Simulation summary

Na2LiRhCl6 (R3) / r²SCAN (remark: without LO-TO splitting) / top zone-centre optical mode: 323 1/cm